DFT results

bare Au(111), ordered monolayer of the phosphonic acid C11H25O4P (R-PO(OH)2 → RPO3H* + ½ H2, R = 11-hydroxyundecyl), 4.58 molecules per nm², 1 per cell | optB88-vdW on rev-vdW-DF2 geometries (remark: not checked against measurements; without the herringbone reconstruction) | per-molecule reaction energy ΔE$_r$ (from the uncoated surface and gaseous reactant, ΔE$_r$ < 0 favorable) -1.91 eV
V_O defect in amorphous In-Ga-Zn oxide, In/Ga/Zn = 3/2/1 | HISS (remark: a learned potential made the glass; not checked against measurements) | σ over samples of E(+2/0), each charge state at its most stable site 0.21 eV
As on Si's site near the interface of pseudomorphic Si0.75Ge0.25 on Si(001), 2.0 Å into the Si from interface 1, at a site bonded to 4 Si, Fermi level at the VBM of Si0.75Ge0.25, against grey As and Si | DFT-r2SCAN (remark: one site in one model; not checked against measurements) | formation energy, charge state +1 0.01 eV
rhombohedral perovskite AlLaO$_3$, Sb-on-Al substitution, net spin 1 μB at charge +1 and 0 μB at charge 0 | HISS (remark: one charge is never the lowest (negative U); such barriers missed their lab check, and real ones can be far lower) | classical thermal barrier for electron capture from the 1D configuration-coordinate model, starting charge state +1 0.03 eV | Marcus-theory energy barrier to electron capture, initial charge +1 0.00 eV | classical hole-capture energy barrier from the crossing of the configuration-coordinate curves, initial charge 0 2.00 eV | Marcus-theory energy barrier to hole capture, initial charge 0 0.94 eV
O_i point defect near the interface of a-Al$_2$O$_3$ on a-InGa$_3$Zn$_2$O$_8$, 1.9 Å into the amorphous InGa3Zn2O8 from interface 1, bonded to 2 Ga + 1 Zn at charge +1, bonded to 1 Ga + 1 In + 1 Zn at charge -2 | HISS (remark: one site in one model; includes a wider rearrangement of the stack; the defect moves or rebonds away from this site; not converged with the cell's size; its depth differs with its charge; the same calculation in HSE06 missed its lab check) | Hubbard U of the defect level, U_eff, with q = -1 as the middle charge state -1.77 eV
bare InP(110), reaction H2O → OH* + H* (dissociative adsorption), 1.47 nm² cell | transition-state theory on ωB97M-V//r2SCAN+rVV10 (remark: r2SCAN+rVV10 missed its lab check on barriers) | log10 k (s⁻¹) for barrier crossing from the adsorbed state, 400 °C 2.0
GaN, complex formed by a Li-on-Ga substitution and a P-on-N substitution, charge +1, spin 1/2, about C1 symmetry, nucleus: Li with 3 N at 1.88 to 2.00 Å, 1 P at 2.28 Å and 3 Ga at 2.49 to 2.72 Å, part of the defect, 2.28 Å from the atom with the most spin | DFT-HSE06 (remark: this charge is never the stable one) | p-projected spin magnetization within the atom's PAW sphere -0.001 electrons
SiO$_2$(101) (α-cristobalite, 4.9 Cl/nm²), etch step (*O)3SiCl + HF(g) + H2O(g) → (*O)2SiClF + *OH + H2O(g) (HF breaking the Si-O back bond, with H2O as the proton's relay), 1.63 nm² cell | RPBE//r2SCAN+rVV10 (remark: r2SCAN+rVV10 missed its lab check on barriers) | reaction barrier measured from the adsorbed initial state 1.30 eV | barrier height relative to the separated reactants 1.20 eV